[r²SCAN on HSE06 geometries] c-elemental silicon, H-Ge pair (H_{i}–Ge_{Si}), charge 0, spin 1/2, about C3v symmetry, nucleus: Ge with 1 H at 1.71 Å and 3 Si at 2.36 Å, part of the defect and with the most spin (remark: this charge is never the stable one; probably depends on the cell's size): spin-up minus spin-down electron count in the atom's Voronoi cell = 0.153 electrons